Crystal & Space group & Theory & Hole mass in the heaviest direction [mₑ] & Holes' distance to the next band at their edge [eV] & Electrons' least distance to the next band, among the states near their edge [eV] & Holes' least distance to the next band, among the states near their edge [eV] & Mean mass of the heavier carrier [mₑ] & Contrast between the electrons' and the holes' directions \\
\hline
PbCaSr & Pnma & r²SCAN+rVV10 & 1.92 & 0.42 & 0.31 & 0.19 & 0.41 & 71.6 \\